Simulation summary

## InNO4 in P3221
SevenNet-l3i5 (machine-learned potential) results
cell volume per atom: 10.7 Å3/atom

## Ti2CaSrO6 in Fm-3m
RPBE results
heat of formation: -2.92 eV atom⁻¹

## Sn2NiCu3Ag2 in Pm
MACE-MPA-0 (machine-learned potential) results
bulk elastic modulus: 93 GPa

## gamma-P3N5 in Imm2
rSCAN results
conduction-band effective mass: 0.85 m₀

## W3MoSe8 in Pmm2, -1.6% uniaxial strain along [100]
rev-vdW-DF2 results
cell volume per atom: 20.4 Å3/atom

## Pt6CoMn in P4/mmm
DFT (PBEsol) results
a: 3.849 Å
lattice parameter c: 7.728 Å
D_calc: 18.63 g/cm³
average nearest-neighbor distance: 2.713 Å
minimum first-shell coordination distance d_min of Pt: 2.710 Å
distance from Pt to its farthest first-shell neighbor: 2.744 Å

## SnGeS2, ultrathin sheet
DFT (r2SCAN) results
remark: doubtful
CBM depth below vacuum: 3.59 eV

## Zn5MgO6 in P3m1, -3% uniaxial strain along [1-100]
PET-OMat-S+D3(BJ) (machine-learned potential) results
cell volume per atom: 12.0 Å3/atom

## SnMgH3 in Cmcm, at 2 GPa
DFT (PBE) results
D(E) averaged from about 0.2 eV below to about 0.2 eV above EF: 0.161 states/eV per atom

## CSnO4 in P21
DFT (PBE) results
Debye temperature ΘD from the average sound velocity: 405.8 K

## SrRu2As2 in I4/mmm
DFT (PBE) results
product of resistivity and electron mean free path along the c direction: 21.98 10⁻¹⁶ Ω m²

## SiWO5 in Pmmm, at 8 GPa
DFT (LDA) results
cell volume per atom: 11.0 Å3/atom

## SiGe in Pm, +1% biaxial strain in the (001) plane
DFT (PBE) results
calculated lowest direct bandgap: 0.264 eV

## Zn6PAs3 in R-3m
SevenNet-0 (machine-learned potential) results
bulk elastic modulus: 62 GPa

## GeHfO4 in Cmmm
LDA+U results
conduction-band effective mass: 0.33 m₀

## Si5C4Ge in Imm2
DFT (r2SCAN) results
distance from Ge to its farthest first-shell neighbor: 2.291 Å